DFT results

cubic Rh (Fm$\bar{3}$m), pure shear stress on the (001) plane in the [110] direction by r2SCAN (remark: past the first instability in r2SCAN) -> shortest Rh-Rh distance (among the unstrained crystal's neighbours, at the highest stress) 2.59 Å, longest Rh-Rh distance (among the unstrained crystal's neighbours, at the highest stress) 2.93 Å
cubic RhAl (Pm$\bar{3}$m), tensile loading in the [100] direction, uniaxial stress state by r2SCAN (remark: past the first instability in r2SCAN) -> shortest Rh-Rh distance (among the unstrained crystal's neighbours, at the highest stress) 2.65 Å, longest Rh-Rh distance (among the unstrained crystal's neighbours, at the highest stress) 4.61 Å, shortest Al-Al distance (among the unstrained crystal's neighbours, at the highest stress) 2.65 Å, longest Al-Al distance (among the unstrained crystal's neighbours, at the highest stress) 4.61 Å, shortest Rh-Al distance (among the unstrained crystal's neighbours, at the highest stress) 2.97 Å, longest Rh-Al distance (among the unstrained crystal's neighbours, at the highest stress) 2.97 Å